Calculated properties

formula	space group	system	method	remark	electron effective mass m* [m0]	experiment
Sb3NbO7	C2221	-	DFT-PBEsol	-	0.56	-
Pb3Sn3S4Se2	P3m1	-	DFT-r2SCAN	doubtful: the gap is so narrow that the bands may be inverted	0.27	-
C34H20F4O2	P-1	-	HSE06+D3(BJ)	doubtful	4.09	-
ZrGeO4	I4_1/a	[100]–[001] shear strain: +2.25%	DFT-r2SCAN	doubtful	1.00	-
C10H8FNO2S	P-1	-	DFT-r2SCAN	doubtful	4.65	-
K2TeCl4Br2	I4/mmm	-	DFT-PBEsol	-	0.45	-
Ga3B5N7P	P3m1	-	DFT-r2SCAN	-	0.87	-
BiScPb2O6	Fm-3m	-	DFT-PBEsol	-	0.43	-
HgSe	P3_221	uniaxial strain ∥ [1-100]: +0.8%	DFT-r2SCAN	doubtful: two programs disagree under PBEsol	0.61	unstrained HgSe (zinc blende, F-43m): electron mass 0.03 m_e
C13H16Ru	P2_12_12_1	-	vdW-DF-cx	-	4.45	-
C6H6N2O4S	Cc	-	GLLB-SC	doubtful	7.40	-
PdPbSe2O6	C2/c	using the BaPdSe2O6 cell parameters	DFT-HSE06	-	1.32	-
C7H6N4Se	P-1	-	DFT (LDA)	doubtful	4.89	-
Cd3Mg2S4Te	R3m	-	DFT-r2SCAN	-	0.20	-
Be3PbS4	P-43m	-	MS-PBEl	-	0.66	-
C12H8N2O4	P-1	pressurized to 1 GPa	DFT (LDA)	-	0.91	-
ZrP2O6H2	P-3m1	+1.6% biaxial strain in (0001), no Poisson relaxation	DFT (LDA)	-	0.92	-
ZrBaO3	P2_1/m	using the BaTiO3 cell parameters	DFT-PBEsol	-	0.58	-
LiNa2SbS4	I-4	-	DFT-HSE06	doubtful	0.85	-
P4SO6	P2_1/c	pressurized to 2 GPa	DFT (LDA)	-	1.24	-
Zr2HfSiO8	Pmmn	-	GAM	doubtful	1.11	-
C6H6N2O2Te	P-1	+2% biaxial strain in (001), no Poisson relaxation	HSE06+D3(BJ)	-	2.07	-
CaSe2	C2/c	-	mBJ	doubtful	0.20	-
C8H8N2O2	C2/c	at 3 GPa	r2SCAN+rVV10	-	1.59	-
In4Al3P4As3	R3m	at 1.5 GPa	DFT-r2SCAN	doubtful	0.12	-
Ag4SeF2	I4/mmm	-	HLE17	-	0.41	-
SrPtF6	Fm-3m	+1.5% biaxial strain in the (001) plane	GLLB-SC	doubtful	2.25	-
CdSbS2Cl	C2/m	-	r2SCAN+D3(BJ)-ATM	-	0.39	-
orthorhombic tridymite (SiO2)	C222_1	-	HISS	-	0.59	SiO2 (amorphous): electron mass 0.5 m_e (film, tunnelling effective mass, thermally grown thin oxide, Fowler-Nordheim tunnelling)
C22H15F2O6P	P1	-	HSE06+D3(BJ)	doubtful	6.67	-
ZnSe	R3m	-	DFT-r2SCAN	-	0.13	ZnSe (F-43m): electron mass 0.1451 m_e (polaron mass, cyclotron resonance)
Zn2Pb2STe3	R3m	-	DFT-PBEsol	-	0.39	-